Computed values

## isolated neutral V–Re atom pair, lowest state found, E(AB) − E(A) − E(B)
scalar-relativistic ωB97M-V results
remark: not checked against measurements; lacks spin-orbit coupling, which matters here
interaction energy (1.6 Å apart): 1.004 eV
interaction energy (1.8 Å apart): -1.093 eV

## an isolated pair of neutral Be and Y atoms, lowest electronic state found, relative to the separate atoms
scalar-relativistic MP2 results
remark: not checked against measurements
interaction energy (0.1 Å apart): 10731.6 eV
interaction energy (0.125 Å apart): 7411.7 eV
interaction energy (0.15 Å apart): 5354.9 eV
interaction energy (0.2 Å apart): 3101.1 eV
interaction energy (0.25 Å apart): 2003.2 eV
interaction energy (0.3 Å apart): 1385.6 eV

## an isolated pair of neutral Ag and Sn atoms, lowest electronic state found, relative to the separate atoms
scalar-relativistic PBE0 results
remark: not checked against measurements
interaction energy (0.8 Å apart): 654.6 eV
interaction energy (0.9 Å apart): 411.7 eV
interaction energy (1 Å apart): 266.3 eV
interaction energy (1.1 Å apart): 174.6 eV
interaction energy (1.2 Å apart): 113.1 eV
interaction energy (1.3 Å apart): 72.28 eV

## isolated neutral N–Cr atom pair, lowest state found, E(AB) − E(A) − E(B)
scalar-relativistic ωB97M-V results
remark: not checked against measurements
interaction energy (0.35 Å apart): 1000.9 eV
interaction energy (0.4 Å apart): 721.8 eV
interaction energy (0.45 Å apart): 528.7 eV
interaction energy (0.5 Å apart): 386.2 eV
interaction energy (0.6 Å apart): 205.6 eV
interaction energy (0.7 Å apart): 108.5 eV

## an isolated pair of neutral H and Kr atoms, lowest electronic state found, relative to the separate atoms
scalar-relativistic Hartree-Fock results
remark: not checked against measurements
interaction energy (0.25 Å apart): 468.7 eV
interaction energy (0.3 Å apart): 314.8 eV
interaction energy (0.35 Å apart): 223.9 eV
interaction energy (0.4 Å apart): 166.0 eV
interaction energy (0.45 Å apart): 126.2 eV
interaction energy (0.5 Å apart): 97.29 eV

## isolated neutral C–Ag atom pair, lowest state found, E(AB) − E(A) − E(B)
scalar-relativistic CCSD(T) results
remark: not checked against measurements
interaction energy (1.6 Å apart): 0.092 eV
interaction energy (1.8 Å apart): -1.234 eV

## isolated neutral K–W atom pair, lowest state found, E(AB) − E(A) − E(B)
scalar-relativistic CCSD(T) results
remark: not checked against measurements
interaction energy (0.45 Å apart): 2607.1 eV
interaction energy (0.5 Å apart): 1868.8 eV
interaction energy (0.6 Å apart): 1031.5 eV
interaction energy (0.7 Å apart): 607.8 eV
interaction energy (0.8 Å apart): 367.3 eV
interaction energy (0.9 Å apart): 226.9 eV

## isolated neutral F–In atom pair, lowest state found, E(AB) − E(A) − E(B)
scalar-relativistic CCSD(T) results
remark: not checked against measurements
interaction energy (0.2 Å apart): 8201.7 eV
interaction energy (0.25 Å apart): 5051.8 eV
interaction energy (0.3 Å apart): 3309.2 eV
interaction energy (0.35 Å apart): 2293.1 eV
interaction energy (0.4 Å apart): 1653.0 eV
interaction energy (0.45 Å apart): 1206.9 eV

## isolated neutral Ne–Ga atom pair, lowest state found, E(AB) − E(A) − E(B)
scalar-relativistic LDA results
remark: not checked against measurements
interaction energy (0.15 Å apart): 10379.8 eV
interaction energy (0.2 Å apart): 5937.5 eV
interaction energy (0.25 Å apart): 3789.6 eV
interaction energy (0.3 Å apart): 2503.7 eV
interaction energy (0.35 Å apart): 1686.7 eV
interaction energy (0.4 Å apart): 1171.3 eV

## isolated neutral Mg–Pd atom pair, lowest state found, E(AB) − E(A) − E(B)
scalar-relativistic PBE0 results
remark: not checked against measurements
interaction energy (1.1 Å apart): 58.82 eV
interaction energy (1.2 Å apart): 36.76 eV
interaction energy (1.3 Å apart): 22.81 eV
interaction energy (1.4 Å apart): 14.00 eV
interaction energy (1.5 Å apart): 8.383 eV
interaction energy (1.6 Å apart): 4.750 eV

## isolated neutral S–V atom pair, lowest state found, E(AB) − E(A) − E(B)
scalar-relativistic CCSD(T) results
remark: not checked against measurements; less sure, as one determinant describes the pair poorly
interaction energy (1.1 Å apart): 42.01 eV
interaction energy (1.2 Å apart): 26.53 eV

## isolated neutral Ar–Se atom pair, lowest state found, E(AB) − E(A) − E(B)
scalar-relativistic CCSD(T) results
remark: not checked against measurements
interaction energy (1.5 Å apart): 14.22 eV
interaction energy (1.6 Å apart): 9.458 eV
interaction energy (1.8 Å apart): 4.391 eV
interaction energy (2 Å apart): 2.320 eV
interaction energy (2.2 Å apart): 1.523 eV
interaction energy (2.4 Å apart): 1.153 eV

## isolated neutral Li–As atom pair, lowest state found, E(AB) − E(A) − E(B)
scalar-relativistic ωB97M-V results
remark: not checked against measurements
interaction energy (0.1 Å apart): 6988.2 eV
interaction energy (0.125 Å apart): 4862.2 eV
interaction energy (0.15 Å apart): 3528.9 eV
interaction energy (0.2 Å apart): 2009.3 eV
interaction energy (0.25 Å apart): 1239.6 eV
interaction energy (0.3 Å apart): 819.5 eV

## isolated neutral P–Pb atom pair, lowest state found, E(AB) − E(A) − E(B)
scalar-relativistic Hartree-Fock results
remark: not checked against measurements; lacks spin-orbit coupling, which matters here
interaction energy (1 Å apart): 150.0 eV
interaction energy (1.1 Å apart): 98.11 eV
interaction energy (1.2 Å apart): 65.43 eV
interaction energy (1.3 Å apart): 44.02 eV
interaction energy (1.4 Å apart): 29.55 eV
interaction energy (1.5 Å apart): 19.61 eV

## isolated neutral Ca–Pd atom pair, lowest state found, E(AB) − E(A) − E(B)
scalar-relativistic r²SCAN results
remark: not checked against measurements
interaction energy (0.6 Å apart): 928.7 eV
interaction energy (0.7 Å apart): 536.8 eV
interaction energy (0.8 Å apart): 310.2 eV
interaction energy (0.9 Å apart): 185.0 eV
interaction energy (1 Å apart): 113.7 eV
interaction energy (1.1 Å apart): 70.88 eV

## isolated neutral N–Lu atom pair, lowest state found, E(AB) − E(A) − E(B)
scalar-relativistic LDA results
remark: not checked against measurements
interaction energy (1.1 Å apart): 20.24 eV
interaction energy (1.2 Å apart): 9.784 eV
interaction energy (1.3 Å apart): 3.471 eV
interaction energy (1.4 Å apart): -0.409 eV
interaction energy (1.5 Å apart): -2.764 eV
interaction energy (1.6 Å apart): -4.165 eV

## an isolated pair of neutral La and Ir atoms, lowest electronic state found, relative to the separate atoms
scalar-relativistic r²SCAN results
remark: not checked against measurements
interaction energy (0.4 Å apart): 9053.9 eV
interaction energy (0.45 Å apart): 6309.3 eV
interaction energy (0.5 Å apart): 4547.1 eV
interaction energy (0.6 Å apart): 2504.6 eV
interaction energy (0.7 Å apart): 1430.6 eV
interaction energy (0.8 Å apart): 852.7 eV

## an isolated pair of neutral Li and B atoms, lowest electronic state found, relative to the separate atoms
scalar-relativistic ωB97M-V results
remark: not checked against measurements
interaction energy (0.6 Å apart): 35.51 eV
interaction energy (0.7 Å apart): 22.99 eV
interaction energy (0.8 Å apart): 15.87 eV
interaction energy (0.9 Å apart): 11.31 eV
interaction energy (1 Å apart): 8.040 eV
interaction energy (1.1 Å apart): 5.522 eV

## isolated neutral F–Ba atom pair, lowest state found, E(AB) − E(A) − E(B)
scalar-relativistic CCSD(T) results
remark: not checked against measurements
interaction energy (1.2 Å apart): 25.07 eV
interaction energy (1.3 Å apart): 13.87 eV
interaction energy (1.4 Å apart): 6.821 eV
interaction energy (1.5 Å apart): 2.225 eV
interaction energy (1.6 Å apart): -0.848 eV
interaction energy (1.8 Å apart): -4.248 eV

## isolated neutral Cl–Kr atom pair, lowest state found, E(AB) − E(A) − E(B)
scalar-relativistic PBE0 results
remark: not checked against measurements
interaction energy (0.2 Å apart): 11268.5 eV
interaction energy (0.25 Å apart): 6903.5 eV
interaction energy (0.3 Å apart): 4492.5 eV
interaction energy (0.35 Å apart): 3093.0 eV
interaction energy (0.4 Å apart): 2231.8 eV
interaction energy (0.45 Å apart): 1642.2 eV

## isolated neutral As–Ru atom pair, lowest state found, E(AB) − E(A) − E(B)
scalar-relativistic ωB97M-V results
remark: not checked against measurements
interaction energy (1.3 Å apart): 38.06 eV
interaction energy (1.4 Å apart): 22.36 eV
interaction energy (1.5 Å apart): 12.42 eV
interaction energy (1.6 Å apart): 6.162 eV
interaction energy (1.8 Å apart): 0.003 eV
interaction energy (2 Å apart): -2.000 eV

## isolated neutral H–Ti atom pair, lowest state found, E(AB) − E(A) − E(B)
scalar-relativistic CCSD(T) results
remark: not checked against measurements
interaction energy (0.6 Å apart): 38.55 eV
interaction energy (0.7 Å apart): 22.85 eV
interaction energy (0.8 Å apart): 13.91 eV
interaction energy (0.9 Å apart): 8.418 eV
interaction energy (1 Å apart): 4.849 eV
interaction energy (1.1 Å apart): 2.458 eV

## an isolated pair of neutral Cl and Rb atoms, lowest electronic state found, relative to the separate atoms
scalar-relativistic LDA results
remark: not checked against measurements
interaction energy (1.8 Å apart): 3.581 eV
interaction energy (2 Å apart): -0.908 eV
interaction energy (2.2 Å apart): -3.208 eV

## isolated neutral Na–Kr atom pair, lowest state found, E(AB) − E(A) − E(B)
scalar-relativistic CCSD(T) results
remark: not checked against measurements
interaction energy (1.8 Å apart): 4.940 eV
interaction energy (2 Å apart): 2.426 eV
interaction energy (2.2 Å apart): 1.219 eV
interaction energy (2.4 Å apart): 0.642 eV
interaction energy (2.6 Å apart): 0.362 eV
interaction energy (2.8 Å apart): 0.221 eV